DFT results

We ran MACE-MPA-0 (machine-learned potential) on ordered Ta₀.₆Nb₀.₄C (Cm, no. 8) and found that its formation energy per atom is -0.2 eV atom⁻¹.
We ran DFT (PBEsol) on Al₃Nb₂Sc₂ (P6/mmm, no. 191) and found that its formation energy per atom is -0.4 eV atom⁻¹.
We ran GW (G0W0@PBE) on HfSSe (P3m1, no. 156) (under +6.75% shear between [11̄00] and [0001]) and found that its calculated VBM–CBM gap is 1.1 eV.
We ran DFT-LDA on In₄N₃F₃ (C2, no. 5) and found that its cell volume per atom is 14 Å³ per atom.